{"compound": "beta-Si3N4", "space_group": "P63/m", "system": "interstitial C, net spin 2 μB at charge 0 and 1 μB at charge -1", "method": "HSE06", "mass-weighted displacement ΔQ between charge states 0 and -1 [amu^½ Å]": 2.85, "maximum displacement of any atom between the q = 0 and q = -1 geometries [Å]": 0.37}
{"compound": "m-hafnia", "system": "selenium atom occupying an oxygen lattice site, O site surrounded by 4 Hf atoms averaging 2.20 Å away, m_tot(q = +5) = 1 μB, m_tot(q = +4) = 0 μB", "method": "DD-r²SCAN", "remark": "it has rearranged away from the named sites; one charge is never the lowest (negative U); an unsure charge correction", "mass-weighted displacement ΔQ between charge states +5 and +4 [amu^½ Å]": 2.66, "maximum displacement of any atom between the q = +5 and q = +4 geometries [Å]": 0.12}